First-principles data

Q: What does PBEsol on HSE06 geometries give for a germanium substitutional on zirconium neighboring a germanium substitutional on zirconium in monoclinic ZrO₂ (space group P2₁/c, No. 14) (charge +1, spin 1/2, about Ci symmetry, nucleus: Zr with 7 O at 2.02 to 2.72 Å, 2.72 Å from the atom with the most spin, mean of 2 alike)?
A: The ⁹¹Zr quadrupole coupling constant C_Q is -54.6 MHz and the net spin within the atom's Voronoi cell is -0.001 electrons.